DFT results

Within HSE06 hybrid DFT, monoclinic ordered Si₀.₅Ge₂.₅N₄ (space group No. 6) (shear strain of +5.4% between the [001] and [010] directions) is found to have an electron effective mass of 0.30 m_e.
CsRb3S2 (space group P-4m2) was studied in LDA (VWN), where its calculated band gap equals 1.66 eV.